[r2SCAN+rVV10] bare Cu(111), reaction Si(NCO)4 → Si(NCO)3* + NCO* at a full inhibitor layer of aniline (bound by aniline → C6H6N* + ½ H2; 5.4 per nm²), less one molecule per cell,, 1.48 nm² cell (remark: a surface atom is drawn up, over an unknown barrier; an unconfirmed saddle): QTAIM charge of the reacting Cu atom at the transition state = 0.44 e, QTAIM charge of the reacting Si atom at the transition state = 3.09 e, QTAIM charge of the reacting N atom at the transition state = -1.44 e